Compound & Space group & System & Method & Volume [Å³/atom] \\
\hline
tetragonal HfZnN$_{2}$ & I4$_{1}$/amd & - & SCAN+rVV10 & 11.1 \\
hexagonal SrHOI & P6$_{3}$mc & pressure: 3 GPa & optB88-vdW & 21.1 \\
monoclinic In$_{2}$CaGe$_{2}$ & C2/m & - & PET-MAD-S 1.6 (machine-learned potential) & 25.3 \\
InAl2P3 & P3m1 & +1% biaxial strain in the (0001) plane & GFN1-xTB (tight binding) & 23.4 \\